A surface Mg atom (bonded to 5 O, and to O of the adsorbate; 1.1 Å below the adsorbate-free surface's top heavy atom; one of 3 alike) beside the adsorbed product of the step OH* + CF3COOH → O2CCF3* + H2O on MgO(111) (hydroxylated, bridging OH: 13.1 nm⁻²) (coverage 1.09 × 10¹⁴ cm⁻²) was studied in r²SCAN+rVV10 (remark: the product may have lower forms), where its shortest Mg-O bond distance equals 1.99 Å, its maximum Mg–O bond length equals 2.09 Å and its Mg–O bond length to the adsorbate equals 2.22 Å.